{"formula": "gas-phase protolysis Sc(Me-amd)3 + HCl → Sc(Me-amd)2Cl + HMe-amd", "case": "HMe-amd: N,N'-dimethylacetamidine, Me-amd: N,N'-dimethylacetamidinate", "xc": "ωB97X-D3(BJ)", "reaction entropy at 298 K and 1 bar [J/(mol K)]": 55.2, "zero-point contribution to the reaction enthalpy [kJ/mol]": 14.7}